Simulation summary

- MnFe3Al4 [I4/mmm]: r2SCAN meta-GGA mean E_vac for a set of vacancies 1.06 eV